Computed values

r2SCAN predicts that a neutral Co antisite on the Mn site ($\mathrm{Co_{Mn}}$) (site 2 of 2) in Ba$_{3}$Mn$_{2}$CoO$_{9}$ (R3m) (30-atom supercell) has an average outward breathing displacement of the defect's nearest neighbours of -0.009 Å and a largest displacement of a host atom of 0.052 Å.
r2SCAN+D3(BJ) gives an isolated sheet of GaAlSeS (P3m1) (thickness of 2 layers) (remark: doubtful) a CBM depth below vacuum of 3.34 eV.